Calculated properties

| Formula | Symmetry | Method | Result |
|---|---|---|---|
| MoLiCs2F6 | Fm-3m, cubic | HSE06 | computed direct gap Eg^dir 4.59 eV |
| YRb5O4 | Pmmn, orthorhombic | HSE06 | computed direct gap Eg^dir 3.17 eV; computed E_gap with SO coupling 3.17 eV |
| MnGe2Br6 | C2/m | r²SCAN+U+rVV10 | computed direct gap Eg^dir 2.81 eV |
| Tl3Pb2NpS6 | C2/m | r²SCAN+rVV10 | computed direct gap Eg^dir 0.92 eV; computed E_gap with SO coupling 0.70 eV |
| Hg2Rb2Te2Se | C2/m, monoclinic | r²SCAN+rVV10 | computed direct gap Eg^dir 0.84 eV; computed E_gap with SO coupling 0.51 eV |
| C24H30N6O6S4 | P-1, triclinic | HSE06 | computed direct gap Eg^dir 3.59 eV; computed E_gap with SO coupling 3.56 eV |
| NiS2O6 | R3, rhombohedral | r²SCAN+U+rVV10 | computed direct gap Eg^dir 3.72 eV |
| C7H19Cl2CuN3 | P-1, triclinic | HSE06 | computed direct gap Eg^dir 3.40 eV |